Calculated properties

| crystal | space group | theory | lowest q = 0 optical phonon frequency ν_opt (minus sign if imaginary) [1/cm] |
|---|---|---|---|
| HfZr2In | Fm-3m | DFT-PBE | 101.8 |